Computed values

DFT-HSE06 predicts that the (Hf_Al–Mg_Al) defect complex in sapphire (Al2O3) (charge +1, spin 1/2, about C1 symmetry, nucleus: O with 3 Al at 1.86 to 1.95 Å and 1 Mg at 2.10 Å, 2.71 Å from the atom with the most spin) has a l = 1 component of the spin population in the atom's PAW sphere of 0.019 electrons.

DFT-HSE06 predicts that the (Ga_Al–O_N) defect complex in AlN (charge 0, spin 1/2, about Cs symmetry, nucleus: N with 4 Al at 1.89 to 1.90 Å, 3.6 Å from the atom with the most spin, mean of 2 alike) (remark: this charge is never the stable one) has a l = 1 component of the spin population in the atom's PAW sphere of 0.004 electrons.

DFT-HSE06 predicts that Hg on Si's site in β-Si3N4 (P63/m) (charge -3, spin 1/2, about Cs symmetry, nucleus: N with 3 Si at 1.74 to 1.79 Å, 2.61 Å from the atom with the most spin) (remark: this charge is never the stable one) has a l = 1 component of the spin population in the atom's PAW sphere of 0.054 electrons.

DFT-HSE06 predicts that the (N_O–Na_i) defect complex in α-quartz SiO2 (#154) (charge +1, spin 1/2, about C1 symmetry, nucleus: O with 2 Si at 1.61 Å, 2.67 Å from the atom with the most spin) has a l = 1 component of the spin population in the atom's PAW sphere of 0.020 electrons.

DFT-HSE06 predicts that the (C_N–Mg_B) defect complex in zinc-blende BN (charge -1, spin 1/2, about C3v symmetry, nucleus: N with 3 B at 1.50 Å and 1 Mg at 1.83 Å, 3.04 Å from the atom with the most spin, mean of 3 alike) has a l = 1 component of the spin population in the atom's PAW sphere of 0.009 electrons.

DFT-HSE06 predicts that the (Ti_Hf–O_i) defect complex in ferroelectric orthorhombic HfO2 (charge -1, spin 1/2, about C1 symmetry, nucleus: O with 1 O at 2.02 Å and 3 Hf at 2.06 to 2.35 Å, part of the defect and with the most spin) (remark: this charge is never the stable one; the electron may be partly the host's own) has a l = 1 component of the spin population in the atom's PAW sphere of 0.468 electrons.

DFT-HSE06 gives the Hg_Ga defect in monoclinic Ga2O3 (charge +1, spin 1, on the Ga site with 6 O at a mean 2.00 Å, about Cs symmetry, nucleus: O with 2 Ga at 1.83 Å and 1 Hg at 2.09 Å, 2.09 Å from the atom with the most spin) a l = 1 component of the spin population in the atom's PAW sphere of 0.146 electrons.

DFT-HSE06 predicts that the (Al_Y–N_O) defect complex in cubic Y2O3 (#206) (charge +2, spin 1/2, on the Y site with 6 O at a mean 2.28 Å, about C1 symmetry, nucleus: O with 3 Y at 2.18 to 2.20 Å, 2.99 Å from the atom with the most spin) has a l = 1 component of the spin population in the atom's PAW sphere of 0.017 electrons.